Simulation summary

ωB97M-V/SMD//B3LYP-D4 run on cleavage of the Hf–O bond by HF in water for the Hf(OH)₃-OHf(OH)₃ cluster model of HfO₂, 4 further explicit waters, etchant at 1 mol/L, a path on which the metal first binds the new group (remark: this method missed its lab check; includes the metal's uptake of water; the metal may hold too few waters; forms with a further bridge, which can be much lower, were left out) finished: electronic energy of the product complex relative to the separated reactants = -213.9 kJ/mol